DFT results

r²SCANh predicts that In24Al7BN32 in P1 has a calculated E<sub>g</sub>^SOC of 1.23 eV, a D<sub>calc</sub> of 6.32 g/cm³ and an energy relative to the most stable decomposition products of 107 meV atom⁻¹. HSE06 gives ordered La<sub>2</sub>Sn<sub>0.125</sub>Si<sub>2.875</sub>O<sub>9</sub> in Cm a calculated E<sub>g</sub>^SOC of 5.50 eV.